{"compound": "NaSr6Mg23", "space_group": "Fm-3m", "system": "(310) surface", "method": "r2SCAN", "surface energy σ [J/m^2]": 0.64}